Computed values

Compound, Space group, System, Functional, Remark, Result
CsRbIn2I6, Cm, -, r²SCAN, without LO-TO splitting, highest-frequency Γ mode without LO–TO splitting 201 cm⁻¹
tetragonal Pb2CrO4, "I4/mmm, tetragonal", -, HISS, without LO-TO splitting, highest-frequency Γ mode without LO–TO splitting 526 cm⁻¹
tetragonal MgYAu2, "P4/mmm, tetragonal", -, WC, -, theoretical E_gap 0.00 eV
cubic Mg6GeO8, "Fm-3m, cubic", -, HSE, -, theoretical E_gap 6.18 eV
orthorhombic SrAu2PdGe, "Imm2, orthorhombic", -, GGA-PBEsol, -, ΔEf -0.56 eV/atom
Pb4SiGe3, P3m1, -2.25% biaxial strain in the (10-10) plane, AM05, -, density of states N(E) averaged over approximately EF ± 0.2 eV 0.150 states/eV per atom; E(ε) − E(0) 8.656 meV per atom; average of the two in-plane principal stresses (tension taken as positive) -1.988 GPa
tetragonal Ti2TaRh3, "P4/mmm, tetragonal", -, HSEsol, -, density of states N(E) averaged over approximately EF ± 0.2 eV 0.617 states/eV per atom
orthorhombic BeZn3SeTeS2, "Pmm2, orthorhombic", -, r²SCAN, -, lowest zone-center optical phonon frequency (negative if imaginary) 60.73 cm⁻¹; average electronic part of the relative permittivity 6.215; long-wavelength index of refraction (isotropic average) 2.493
cubic Pt4Al7Sn, "P-43m, cubic", -, r²SCAN, -, mass per unit volume 8.486 g cm⁻³; mean nearest-neighbor separation 2.563 Å; cell length a 5.971 Å; mean Sn–neighbor distance (4 nearest neighbors) 2.655 Å; mean Al–neighbor distance (4 nearest neighbors) 2.576 Å
tetragonal CoRu3Ni4, "P4/mmm, tetragonal", fixed CoPt3Ni4 cell, MACE-MPA-0 (machine-learned potential), without LO-TO splitting, highest-frequency Γ mode without LO–TO splitting 192 cm⁻¹
monoclinic Ta2Ti4CN2, "C2, monoclinic", -, r²SCAN, -, ΔEf -1.11 eV/atom
orthorhombic ordered Sn0.5Ge0.25Si0.25, "I2_12_12_1, orthorhombic", -, HISS, doubtful, electron band mass 0.04 m_e
HfPd6Cd, P4/mmm, on the lattice of HfPd6In, r²SCAN, without LO-TO splitting, highest-frequency Γ mode without LO–TO splitting 196 cm⁻¹
tetragonal Mg5Sc3, "I4/mmm, tetragonal", -, GGA-PBEsol, -, bulk resistivity at room temperature 34.8 uOhm cm
tetragonal Cu2CaCl4, "P-42m, tetragonal", -, r²SCAN, -, "mass per unit volume 2.948 g cm⁻³; mean nearest-neighbor separation 2.367 Å; cell length a 5.417 Å; cell parameter along the c axis 5.930 Å; ⟨dNN⟩ (Ca site, 4-fold coordination) 2.622 Å"
tetragonal ZrNb2Pt, "P4_2/mmc, tetragonal", -, PET-OMat-S (machine-learned potential), -, "C44 49.39 GPa; Voigt-Reuss-Hill Poisson ratio ν_VRH 0.323; speed of sound (longitudinal, polycrystalline) 4.946 km/s; transverse elastic wave velocity in the polycrystal 2.530 km/s; Debye temperature from elastic wave velocities 319.6 K"